Formula; Case; Functional; Remark; Result
an O vacancy holding two H in amorphous InGaZnO4 of low density (4.75 g/cm³); Fermi level at the conduction band minimum, against ½O2 and ½H2; HISS; "a learned potential made the glass; not checked against measurements"; SD of E_form over sites (charge state 0) 0.49 eV
H at an interstitial site in amorphous In-Ga-Sn oxide (In:Ga:Sn = 1:1:1 at. ratio); Fermi level at the conduction band minimum, against ½H2; DFT (r2SCAN); "a learned potential made the glass; not checked against measurements; some of its traps are shallow in r2SCAN, and may ionise in a larger cell"; SD of E_form over sites (charge state -1) 0.36 eV
O-vacancy defect in an a-Sn-Zn-O film composition of Sn:Zn = 2:1 (atomic); Fermi level at the conduction band minimum, against ½O2; hybrid DFT (HSE06); "a learned potential made the glass; not checked against measurements"; SD of E_form over sites (charge state +2) 0.69 eV
H at an interstitial site in amorphous In-Hf-Zn oxide (In:Hf:Zn = 3:1:2 at. ratio); Fermi level at the conduction band minimum, against ½H2; HISS; "a learned potential made the glass; not checked against measurements"; "SD of E_form over sites (charge state +1) 0.30 eV; standard deviation σ of the site-resolved formation energies at charge -1 (hydridic H only at charge -1) 0.41 eV"
hydrogen interstitial defect in a-Ga-Sn-O, Ga/Sn = 1/1; Fermi level at the conduction band minimum, against ½H2; hybrid DFT (HSE06); "a learned potential made the glass; not checked against measurements; some of its traps are shallow in r2SCAN, and may ionise in a larger cell"; SD of E_form over sites (charge state -1) 0.40 eV
H at an interstitial site in amorphous In-Si-Zn oxide (In:Si:Zn = 3:1:2 at. ratio); Fermi level at the conduction band minimum, against ½H2; HSE06 (relaxed in HSE06); "a learned potential made the glass; not checked against measurements; some of its traps are shallow in r2SCAN, and may ionise in a larger cell"; SD of E_form over sites (charge state -1) 0.45 eV
hydrogen-occupied oxygen vacancy (one H) in amorphous SnO2; Fermi level at the conduction band minimum, against ½O2 and ½H2; HSE06 (relaxed in HSE06); "a learned potential made the glass; not checked against measurements"; SD of E_form over sites (charge state +1) 0.46 eV
oxygen interstitial defect in a-Ga-Zn-O, Ga/Zn = 1/1; Fermi level at the conduction band minimum, against ½O2; HISS; "a learned potential made the glass; not checked against measurements, and a related check on crystals missed"; "SD of E_form over sites (charge state 0) 0.22 eV; SD of E_form over sites (charge state -2) 0.49 eV"
one H sitting in an O vacancy of amorphous In-W oxide having In:W = 14:1; Fermi level at the conduction band minimum, against ½O2 and ½H2; DD-PBE0; "a learned potential made the glass; not checked against measurements; single trapped electrons weren't searched, and may be lower in hybrids"; SD of E_form over sites (charge state +1) 0.37 eV
Cl dopant at the O site of amorphous Ga-Zn-O with cation ratio Ga:Zn = 2:1; Fermi level at the conduction band minimum, against ½Cl2 and ½O2; HSE06 (relaxed in HSE06); "a learned potential made the glass; not checked against measurements; some of its traps are shallow in r2SCAN, and may ionise in a larger cell"; SD of E_form over sites (charge state -1) 0.47 eV
N dopant at the O site of amorphous In-Ga-O with cation ratio In:Ga = 1:5; Fermi level at the conduction band minimum, against ½N2 and ½O2; DFT (r2SCAN); "a learned potential made the glass; not checked against measurements, and a related check on crystals missed; a single hole may be bound too weakly"; SD of E_form over sites (charge state 0) 0.22 eV